DFT results

When L21 Rh<sub>2</sub>CuSn is calculated with rSCAN, the density of states within about 0.2 eV of the Fermi energy is 0.382 states/eV per atom and the Fermi velocity averaged over the Fermi surface is 5.390 10⁵ m/s.
When Sn<sub>7</sub>C in Pm is calculated with DFT-LDA, the density of states within about 0.2 eV of the Fermi energy is 0.231 states/eV per atom.
When Ti2InC in P63/mmc (+3.6% biaxial strain in the (10-10) plane) is calculated with DFT-LDA, the density of states within about 0.2 eV of the Fermi energy is 0.347 states/eV per atom.
When YCu<sub>4</sub>Zn<sub>2</sub> in I4/mmm is calculated with WC, the density of states within about 0.2 eV of the Fermi energy is 0.470 states/eV per atom.
When NiZn<sub>5</sub> in R32 is calculated with N12, the density of states within about 0.2 eV of the Fermi energy is 0.318 states/eV per atom.
We ran HSE on RuSi in Pnma (on the lattice of NiSi) and found that its density of states within about 0.2 eV of the Fermi energy is 0.451 states/eV per atom.
We ran HSE on Ta<sub>3</sub>MoSnP<sub>3</sub> in Amm2 and found that its density of states within about 0.2 eV of the Fermi energy is 0.312 states/eV per atom.
We ran r²SCAN on NbPd<sub>2</sub> in Immm (biaxially strained by -3% in the (100) plane, cell otherwise fixed) and found that its density of states within about 0.2 eV of the Fermi energy is 0.551 states/eV per atom, its Fermi velocity averaged over the Fermi surface is 5.749 10⁵ m/s, its strain energy is 47.99 meV atom⁻¹ and its mean in-plane stress σ<sub>∥</sub> (positive = tensile) is -17.77 GPa.
When cubic Laves phase TaCr<sub>2</sub> ((111)-plane biaxial strain: +2.25%) is calculated with LDA+SOC, the density of states within about 0.2 eV of the Fermi energy is 1.041 states/eV per atom, the strain energy is 12.80 meV atom⁻¹ and the mean in-plane stress σ<sub>∥</sub> (positive = tensile) is 7.128 GPa.
We ran rev-vdW-DF2 on ZrRu2Sn in Fm-3m (-0.5% biaxial strain in the (001) plane) and found that its density of states within about 0.2 eV of the Fermi energy is 0.116 states/eV per atom, its strain energy is 0.955 meV atom⁻¹ and its mean in-plane stress σ<sub>∥</sub> (positive = tensile) is -1.815 GPa.
When SrPd<sub>2</sub>SiAs in I4mm is calculated with GGA-PBEsol, the density of states within about 0.2 eV of the Fermi energy is 0.472 states/eV per atom, the modulus of rigidity (Hill average) is 44.11 GPa, the VRH Young's modulus is 115.7 GPa, the elastic stiffness constant C<sub>11</sub> is 170.7 GPa, the elastic stiffness constant C<sub>12</sub> is 46.39 GPa and the elastic stiffness constant C<sub>13</sub> is 81.34 GPa.
When CdZr<sub>2</sub>Al in P4/mmm is calculated with BEEF-vdW, the density of states within about 0.2 eV of the Fermi energy is 0.723 states/eV per atom, the Fermi velocity averaged over the Fermi surface is 3.624 10⁵ m/s, the modulus of rigidity (Hill average) is 45.38 GPa, the VRH Young's modulus is 116.8 GPa, the elastic stiffness constant C<sub>11</sub> is 139.6 GPa and the elastic stiffness constant C<sub>12</sub> is 76.06 GPa.